Formula	Case	Theory	Remark	Adsorption energy of the intact molecule, negative when bound [eV]
amorphous SiO2 with 4.1 OH per nm², carrying the product of O-H* + Ru(C6H6)(chd) → O-Ru(C6H6)(chd·H)*	H2 adsorbed, 1.45 nm² supercell	rev-vdW-DF2//r²SCAN+rVV10	not checked against measurements; one patch of a glass that a learned potential made; the precursor's own reaction is doubtful; the reference surface relaxed to a lower form; the slab has a lower form	-0.08